Computed values

Compound & Space group & System & Functional & Remark & Surface energy γ [J/m²] & observed \\
\hline
α-ZrSi & Pnma & (100) surface, 10.4 Å film & PET-MAD-S 1.6 (machine-learned potential) & - & 2.6 & - \\
AlN & F-43m & (110) surface, 6.2 Å film & LAK & doubtful: it includes the strain energy of another functional's geometry & 2.5 & - \\
Al4P2AsSb & R3m & (11-20) surface, 10.1 Å film & PBEsol+D3(BJ) & doubtful: it includes the strain energy of another functional's geometry & 1.0 & - \\
PdNiSi₂ (palladium nickel silicide) & Pmm2, orthorhombic & (110) surface plane, slab thickness = 4.6 Å & PBEsol & - & 1.1 & - \\
ordered Ge₀.₅Si₀.₅O₂ (100) & P4̄2₁m, tetragonal & slab thickness = 8.7 Å & MACE-MPA-0 (machine-learned potential) & - & 1.0 & - \\
GeSiN₂O (010) & Cc, monoclinic & slab thickness = 8.4 Å & LDA & - & 2.1 & - \\
PbSeO₃ (001) & P2₁/m, monoclinic & slab thickness = 19.2 Å & PET-OMAD-S (machine-learned potential) & - & 0.2 & - \\
Ge₂BiSbTe₅ (010) & Cm, monoclinic & slab thickness = 6.1 Å & PET-MAD-S 1.6 (machine-learned potential) & - & 0.1 & - \\
intermetallic ZrCuInBi (100) & P4/nmm, tetragonal & slab thickness = 6.3 Å & PBE & - & 0.9 & - \\
intermetallic PdAl₂ (111) & Fm3̄m, cubic & slab thickness = 17.2 Å & PBEsol & doubtful: it includes the strain energy of another functional's geometry & 1.2 & - \\
KAgBr2 & P-3m1 & (10-10) surface, 7.3 Å film & PW91 & - & 0.1 & - \\
Ag (110) & Fm3̄m, cubic & slab thickness = 7.2 Å & PET-OMat-S (machine-learned potential) & - & 0.9 & Ag (Fm-3m): mean surface energy 1.14 J/m² (crystal-vapour) \\
FeB-type HfSi (100) & - & slab thickness = 10.2 Å & rev-vdW-DF2 & doubtful: it includes the strain energy of another functional's geometry & 2.7 & - \\
Gd₂O₂Se (101) & I4/mmm, tetragonal & slab thickness = 3.6 Å & PBEsol & - & 0.7 & - \\
SrRu₂As₂ (strontium ruthenium arsenide) & I4/mmm, tetragonal & (100) surface plane, slab thickness = 8.3 Å & r2SCAN & - & 1.5 & - \\
AlPO₄ (001) & P2₁, monoclinic & slab thickness = 9.0 Å & PBE & - & 0.9 & - \\